Calculated properties

In-Ga-Zn oxide (amorphous, 2:1:3 metal atomic ratio), O atom (bonded to 2 In, 1 Ga and 1 Zn at 1.85 to 2.52 Å), defect-free, quenched sample 3 | r2SCAN with semicore states (remark: such values missed their lab check; a learned potential made the glass) | quadrupole coupling C_Q of ¹⁷O: -3.68 MHz
a-InZnO (In:Zn = 2:1), O atom (bonded to 1 In and 2 Zn; 3.00 Å from the defect) at interstitial H (charge -1; as H on metal; nearest metals Zn at 1.8 Å, In at 1.9 Å, Zn at 2.3 Å, Zn at 2.9 Å and In at 3.5 Å) | r2SCAN (remark: such values missed their lab check; a learned potential made the glass; usually not the lowest form at this charge) | quadrupole coupling C_Q of ¹⁷O: -2.76 MHz | field-gradient asymmetry η: 0.51
a-GaZnO (Ga:Zn = 5:1), O atom (bonded to 2 Ga and 1 Zn; to 3 Ga and 1 Zn without the defect; 3.12 Å from the defect) at interstitial H (charge +1; as a hydroxyl; nearest metals Ga at 2.4 Å, Ga at 2.5 Å, Ga at 2.7 Å, Ga at 3.1 Å and Ga at 3.4 Å) | r2SCAN (remark: such values missed their lab check; a learned potential made the glass; includes a lasting rearrangement of the glass) | quadrupole coupling C_Q of ¹⁷O: 5.02 MHz | field-gradient asymmetry η: 0.72
a-GaZnO (Ga:Zn = 1:5), O atom (bonded to 1 Ga and 3 Zn; 3.16 Å from the defect) at an O vacancy (charge +2; the missing O was bonded to 4 Zn; nearest metals Zn at 1.9 Å, Zn at 2.0 Å, Zn at 2.3 Å, Zn at 2.4 Å and Ga at 2.9 Å) | HSE06 on r2SCAN geometries (remark: such values missed their lab check; a learned potential made the glass) | quadrupole coupling C_Q of ¹⁷O: 5.26 MHz
amorphous Ga-Zn oxide (Ga:Zn = 2:1), O atom (bonded to 1 Ga and 3 Zn at 1.85 to 2.13 Å), defect-free, quenched sample 6 | LAK on r2SCAN geometries (remark: such values missed their lab check; a learned potential made the glass) | quadrupole coupling C_Q of ¹⁷O: 2.75 MHz
In-Ga-Zn oxide (amorphous, 3:1:1 metal atomic ratio), O atom (bonded to 2 In and 1 Ga; 3.24 Å from the defect) at an O vacancy with one H 2.9 Å away (charge -1; as H on metal; the missing O was bonded to 2 In, 1 Ga and 1 Zn; the metals nearest to the vacant site are In at 1.4 Å, Ga at 1.7 Å, In at 2.5 Å, Zn at 2.5 Å and In at 3.6 Å) | HSE06 on r2SCAN geometries (remark: such values missed their lab check; a learned potential made the glass; metals trap two of the electrons, and in HSE06 such forms are almost never as stable as charge +1) | quadrupole coupling C_Q of ¹⁷O: 5.13 MHz
amorphous In2O3, O atom (bonded to 4 In; 3.98 Å from the defect) at interstitial H (charge +1; as a hydroxyl; nearest metals In at 2.5 Å, In at 2.6 Å, In at 2.6 Å, In at 3.0 Å and In at 3.4 Å) | LAK on r2SCAN geometries (remark: such values missed their lab check; a learned potential made the glass) | quadrupole coupling C_Q of ¹⁷O: 2.47 MHz
amorphous phase of InGaZnO$_{4}$ (3 K/ps quench), O atom (bonded to 1 In, 1 Ga and 1 Zn; 3.83 Å from the defect) at an O vacancy with one H 3.7 Å away (charge -1; as H on metal; the missing O was bonded to 1 In, 1 Ga and 2 Zn; the metals nearest to the vacant site are Ga at 1.2 Å, Ga at 1.7 Å, Ga at 2.8 Å, Zn at 3.0 Å and In at 3.3 Å) | r2SCAN (remark: such values missed their lab check; a learned potential made the glass; it may ionize in a larger cell; metals trap two of the electrons, and in HSE06 such forms are almost never as stable as charge +1) | quadrupole coupling C_Q of ¹⁷O: 4.99 MHz | field-gradient asymmetry η: 0.52
a-InZnO (In:Zn = 1:3), O atom (of a hydroxyl; neighbours Zn at 2.00 Å (which has 4 O), Zn at 2.01 Å (4 O), Zn at 2.07 Å (5 O); H at 0.968 Å; 0.97 Å from the defect) at an O vacancy holding two H (charge +2; as one H on metal and a hydroxyl; the missing O was bonded to 3 In and 1 Zn; nearest metals Zn at 1.7 Å, In at 2.0 Å, In at 2.6 Å, In at 3.0 Å and In at 3.6 Å) | r2SCAN (remark: such values missed their lab check; a learned potential made the glass) | quadrupole coupling C_Q of ¹⁷O: -6.38 MHz | field-gradient asymmetry η: 0.07
In-Ga-Zn oxide (amorphous, 1:4:1 metal atomic ratio), O atom (bonded to 2 Ga and 1 Zn at 1.84 to 1.94 Å), defect-free, quenched sample 8 | r2SCAN with semicore states (remark: such values missed their lab check; a learned potential made the glass) | quadrupole coupling C_Q of ¹⁷O: 5.38 MHz
In-Ga-Zn oxide (amorphous, 1:3:6 metal atomic ratio), O atom (bonded to 1 Ga and 2 Zn; 3.59 Å from the defect) at an O vacancy holding two H (charge +2; as one H on metal and a hydroxyl; the missing O was bonded to 3 In and 1 Zn; nearest metals In at 2.2 Å, In at 2.4 Å, Zn at 2.5 Å, In at 3.1 Å and In at 3.2 Å) | HSE06 on r2SCAN geometries (remark: such values missed their lab check; a learned potential made the glass) | quadrupole coupling C_Q of ¹⁷O: 5.66 MHz
In-Ga-Zn oxide (amorphous, 2:1:2 metal atomic ratio), O atom (bonded to 1 In and 3 Zn; 3.07 Å from the defect) at interstitial H (charge -1; as a hydroxyl; nearest metals Zn at 2.6 Å, In at 2.6 Å, In at 2.9 Å, In at 2.9 Å and In at 3.0 Å) | LAK on r2SCAN geometries (remark: such values missed their lab check; a learned potential made the glass; it may ionize in a larger cell; metals trap two of the electrons, and in HSE06 such forms are almost never as stable as charge +1) | quadrupole coupling C_Q of ¹⁷O: -2.77 MHz
a-InZnO (In:Zn = 1:5), O atom (bonded to 4 Zn at 1.93 to 1.99 Å), defect-free, quenched sample 6 | r2SCAN with semicore states (remark: such values missed their lab check; a learned potential made the glass) | quadrupole coupling C_Q of ¹⁷O: 3.53 MHz
amorphous In-Ga-Zn oxide (In:Ga:Zn = 1:3:2), O atom (bonded to 2 In and 1 Ga; 2.82 Å from the defect) at an O vacancy holding one H (charge +1; as H on metal; the missing O was bonded to 2 In, 1 Ga and 1 Zn; nearest metals In at 2.0 Å, Zn at 2.1 Å, In at 2.4 Å, Ga at 3.0 Å and Ga at 3.3 Å) | r2SCAN (remark: such values missed their lab check; a learned potential made the glass) | quadrupole coupling C_Q of ¹⁷O: 5.13 MHz | field-gradient asymmetry η: 0.78
In-Ga-Zn oxide (amorphous, 4:1:1 metal atomic ratio), O atom (neighbours Ga at 1.89 Å (which has 4 O), Ga at 1.89 Å (4 O), In at 2.27 Å (5 O), In at 2.28 Å (6 O); 2.49 Å from the defect) at an O vacancy (charge +2; the missing O was bonded to 3 In and 1 Ga; nearest metals Ga at 2.3 Å, In at 2.6 Å, In at 2.6 Å, In at 2.6 Å and Zn at 2.7 Å) | LAK on r2SCAN geometries (remark: such values missed their lab check; a learned potential made the glass) | quadrupole coupling C_Q of ¹⁷O: 1.98 MHz | field-gradient asymmetry η: 0.79
a-InZnO (In:Zn = 5:1), O atom (bonded to 4 In at 2.10 to 2.42 Å), defect-free, quenched sample 6 | LAK on r2SCAN geometries (remark: such values missed their lab check; a learned potential made the glass) | quadrupole coupling C_Q of ¹⁷O: 3.43 MHz
In-Ga-Zn oxide (amorphous, 10:1:1 metal atomic ratio), O atom (bonded to 4 In at 2.14 to 2.31 Å), defect-free, quenched sample 5 | LAK on r2SCAN geometries (remark: such values missed their lab check; a learned potential made the glass) | quadrupole coupling C_Q of ¹⁷O: 2.68 MHz
a-GaZnO (Ga:Zn = 1:1), O atom (bonded to 2 Ga and 2 Zn; to 2 Ga and 1 Zn without the defect; 2.96 Å from the defect) at an O vacancy (charge 0; the missing O was bonded to 2 Ga and 1 Zn; nearest metals Ga at 1.6 Å, Zn at 1.7 Å, Ga at 2.8 Å, Zn at 3.0 Å and Ga at 3.2 Å) | HSE06 on r2SCAN geometries (remark: such values missed their lab check; a learned potential made the glass) | quadrupole coupling C_Q of ¹⁷O: 5.44 MHz
a-InGaO (In:Ga = 1:5), O atom (bonded to 1 In and 3 Ga; 2.98 Å from the defect) at an O vacancy with two H 4.0 and 5.8 Å away (charge +2; as one H on metal and a hydroxyl; the missing O was bonded to 3 Ga; the metals nearest to the vacant site are Ga at 2.1 Å, Ga at 2.2 Å, Ga at 2.6 Å, Ga at 2.8 Å and Ga at 3.0 Å) | LAK on r2SCAN geometries (remark: such values missed their lab check; a learned potential made the glass; includes a lasting rearrangement of the glass) | quadrupole coupling C_Q of ¹⁷O: 3.01 MHz
In-Ga-Zn oxide (amorphous, 2:3:1 metal atomic ratio), O atom (bonded to 2 In and 1 Ga; 3.72 Å from the defect) at interstitial H (charge -1; as H on metal; nearest metals Ga at 1.5 Å, Ga at 2.4 Å, Ga at 2.8 Å, Ga at 3.1 Å and Ga at 3.3 Å) | LAK on r2SCAN geometries (remark: such values missed their lab check; a learned potential made the glass; usually not the lowest form at this charge; includes a lasting rearrangement of the glass) | quadrupole coupling C_Q of ¹⁷O: 5.68 MHz
amorphous In-Ga oxide (In:Ga = 1:2), O atom (bonded to 1 In and 3 Ga; 3.82 Å from the defect) at interstitial H (charge +1; as a hydroxyl; nearest metals Ga at 2.4 Å, In at 2.6 Å, Ga at 3.1 Å, Ga at 3.2 Å and In at 3.2 Å) | r2SCAN (remark: such values missed their lab check; a learned potential made the glass; includes a lasting rearrangement of the glass) | quadrupole coupling C_Q of ¹⁷O: 2.06 MHz | field-gradient asymmetry η: 0.54
a-InZnO (In:Zn = 1:2), O atom (bonded to 2 In and 2 Zn at 1.90 to 2.31 Å), defect-free, quenched sample 6 | r2SCAN with semicore states (remark: such values missed their lab check; a learned potential made the glass) | quadrupole coupling C_Q of ¹⁷O: -2.12 MHz
In-Ga-Zn oxide (amorphous, 4:2:3 metal atomic ratio), O atom (bonded to 1 In and 2 Ga; 2.60 Å from the defect) at an O vacancy with one H 3.7 Å away (charge -1; as H on metal; the missing O was bonded to 1 In, 1 Ga and 2 Zn; the metals nearest to the vacant site are Zn at 1.6 Å, In at 2.0 Å, In at 2.2 Å, Zn at 2.3 Å and Ga at 3.0 Å) | HSE06 on r2SCAN geometries (remark: such values missed their lab check; a learned potential made the glass; it may ionize in a larger cell; metals trap two of the electrons, and in HSE06 such forms are almost never as stable as charge +1) | quadrupole coupling C_Q of ¹⁷O: 5.35 MHz
a-InZnO (In:Zn = 1:1), O atom (bonded to 2 In and 1 Zn; 3.00 Å from the defect) at interstitial H (charge -1; as H on metal; nearest metals In at 1.8 Å, In at 2.7 Å, Zn at 2.9 Å, In at 2.9 Å and Zn at 3.5 Å) | LAK on r2SCAN geometries (remark: such values missed their lab check; a learned potential made the glass; the structure isn't a minimum in HSE06; usually not the lowest form at this charge) | quadrupole coupling C_Q of ¹⁷O: -4.74 MHz